Simulation summary

formula, symmetry, system, theory, deformation potential Ξ of the conduction band [eV]
Sr4Sb2Se, "I-42d, #122", "temperature: 300, bands: hse06, carriers: electrons, doping: 19", "strained cells' levels (r2SCAN, without spin-orbit coupling)", 2.8
SrZrN2, "R-3m, #166", "temperature: 300, bands: hse06, carriers: electrons, doping: 19", "strained cells' levels (r2SCAN, without spin-orbit coupling)", 4.6